diamond-cubic Ge, complex formed by F at an interstitial site and a substitutional Si dopant, at the measured lattice, charge +1, C1 symmetry by r²SCAN → Si–F bond length at the defect (64-site supercell, single k-point) 1.686 Å, total spin magnetic moment 0 μB